Simulation summary

According to DFT-r2SCAN, CaSb3F15 in P212121 has an energy separation ΔE to the next valence band of 0.00 eV.
At the DFT-r2SCAN level, K₂Na₃InO₄ in Pnnm shows an energy separation ΔE to the next valence band of 0.00 eV.
At the r²SCAN+rVV10 level, CsAtBr4 in C2/c shows an energy separation ΔE to the next valence band of 0.06 eV.
At the DFT-r2SCAN level, AgMoO₂(PO₄) in P2₁/c shows an energy separation ΔE to the next valence band of 0.00 eV.
According to r²SCAN+rVV10, K₄SnTe₂Se₂ in Pnma has an energy separation ΔE to the next valence band of 0.03 eV.
At the r²SCAN+rVV10 level, K2HgSiTe4 in I-42m shows an energy separation ΔE to the next valence band of 0.00 eV.
At the DFT-r2SCAN level, CsBaRhH6 in F-43m shows an energy separation ΔE to the next valence band of 0.00 eV.
According to r²SCAN+rVV10, ZnAl₂Se₄ (zinc aluminum selenide) in Pm has an energy separation ΔE to the next valence band of 0.92 eV.
At the r²SCAN+U+rVV10 level, C₄H₆K₂MoO₁₁ in P2₁ shows an energy separation ΔE to the next valence band of 0.00 eV.
According to DFT-r2SCAN, Ba3SrTa2O9 in P63/mmc has an energy separation ΔE to the next valence band of 0.00 eV.
At the r²SCAN+rVV10 level, Na₃PrY₂Te₆ in C2/m shows an energy separation ΔE to the next valence band of 0.00 eV.
According to r²SCAN+rVV10, CH₄MoN₂O₄ in P2/c has an energy separation ΔE to the next valence band of 0.00 eV.
According to DFT-r2SCAN, KTl₂TmF₆ in P2₁/c has an energy separation ΔE to the next valence band of 0.00 eV.
At the DFT-r2SCAN level, CsLiSnO3 in P21/m shows an energy separation ΔE to the next valence band of 0.08 eV.
According to DFT-r2SCAN, Ba₃HfNb₄O₁₅ in P4bm has an energy separation ΔE to the next valence band of 0.00 eV.
According to r²SCAN+rVV10, LiTl₂InCl₆ in Fm3̄m has an energy separation ΔE to the next valence band of 0.00 eV.